Mo((CH3)3CN)2(N(CH3)2)2 adsorbed on Mo(111) was studied in rev-vdW-DF2 (remark: some starts fell apart, so it may be short-lived), where its maximum C–N bond distance in the adsorbate equals 1.51 Å.

Within rev-vdW-DF2, Al(iPr-amd)Cl adsorbed on Al-terminated θ-CuAl2(001) (iPr-amd: N,N'-diisopropylacetamidinate) is found to have a maximum C–N bond distance in the adsorbate of 1.57 Å and an Al–Cl bond length in the adsorbate of 2.17 Å.

Ta(CH3C(CH2)(CH3)N)(N(CH3)2)3 adsorbed on N-terminated ε-TaN(10-11) was studied in rev-vdW-DF2, where its maximum C–N bond distance in the adsorbate equals 1.49 Å.

Al(N(CH3)2)2(iPr-amd) adsorbed on Al/Ni-terminated NiAl(110) (iPr-amd: N,N'-diisopropylacetamidinate) was studied in rev-vdW-DF2, where its maximum C–N bond distance in the adsorbate equals 1.48 Å.

adsorbed Al(N(CH3)2)(CH3)2 on the Al-terminated (110) facet of Al3Ta was studied in rev-vdW-DF2 (remark: some starts fell apart, so it may be short-lived), where its maximum C–N bond distance in the adsorbate equals 1.48 Å.